First-principles data

AlGa2LaMg in I-4m2 by rev-vdW-DF2 (remark: doubtful: it includes the strain energy of another functional's geometry) => E_form -0.5 eV atom⁻¹
In6Cu2CoNi6 in R-3 by SOGGA11 (remark: doubtful: it includes the strain energy of another functional's geometry) => E_form 0.0 eV atom⁻¹
InZr2 in P63/mmc by PET-OMAD-S (machine-learned potential) => E_form -0.3 eV atom⁻¹
CuCo4 in I4/m by DFT-HSE06 (remark: doubtful: it includes the strain energy of another functional's geometry) => E_form 0.0 eV atom⁻¹
Al3Ga5P4As4 in P-1 by DFT (LDA) (remark: doubtful: it includes the strain energy of another functional's geometry) => E_form -0.1 eV atom⁻¹
Au6Pd5Cr in Immm by PET-OMat-S (machine-learned potential) (remark: not the ground state) => E_form -0.1 eV atom⁻¹
AuCa2Ge2 in C2/m by optB88-vdW (remark: doubtful: it includes the strain energy of another functional's geometry) => E_form -0.7 eV atom⁻¹
MoTaSe4 in C2/m by r²SCAN+D3(BJ) => E_form -0.8 eV atom⁻¹
Al4NiRh2Ir in R-3m by MACE-MPA-0 (machine-learned potential) => E_form -0.9 eV atom⁻¹
Si5Ge3SnC in Cm by DFT-r2SCAN => E_form 0.2 eV atom⁻¹
MgZnCdSe2Te in Cmc21 by MACE-MPA-0 (machine-learned potential) => E_form -0.8 eV atom⁻¹
CuTlF3 in I4/mcm by SevenNet-l3i5 (machine-learned potential) => E_form -1.7 eV atom⁻¹